Computed values

- Rb2CuSb (Cmcm), temperature: 300, doping: 18: DFT (r2SCAN) complexity factor Nv*K* at room temperature for electron doping of 10¹⁸ cm⁻³ 1.0, best-to-worst-axis S²σ ratio at room temperature, at the electron concentration that maximises the best-axis S²σ 2.1, Fermi surface complexity factor at a hole concentration of 10¹⁸ cm⁻³ and 300 K 1.6, best-to-worst-axis S²σ ratio at room temperature, at the hole concentration that maximizes the best-axis S²σ 12.3